crystal, space group, case, theory, electronic density of states near the Fermi level (within about 0.2 eV) [states/eV per atom]
Mg2Y6C, C2/m, "(001) surface, 5.7 Å film", GGA-PBEsol, 1.873
TaMoN, P4/nmm, -, MVS, 0.258